First-principles data

Within DFT (r2SCAN), iridium(IV) oxide (space group Pa-3) (+3% biaxial strain in the (001) plane) is found to have a mass per unit volume of 12.24 g cm⁻³, an average nearest-neighbor distance of 2.011 angstrom, a minimum first-shell coordination distance d_min of Ir of 2.011 angstrom, a maximum distance from Ir to its first-shell neighbors of 2.042 angstrom and a perpendicular strain ε⊥ along the (001) normal of -2.684 %. Measurements on unstrained IrO2 (tetragonal, P42/mnm) find a density of 11.66 g/cm³. Within hybrid DFT (HSE06), hafnium(IV) selenide (space group P4_2/nmc) is found to have a mass per unit volume of 7.891 g cm⁻³, an average nearest-neighbor distance of 2.663 angstrom, a lattice constant a of 4.593 angstrom, a unit cell dimension c of 6.713 angstrom and an avg. NN distance at the Se site (2 neighbors) of 2.663 angstrom. In the lab, HfSe2 (P-3m1) shows a density of 7.46 g/cm³.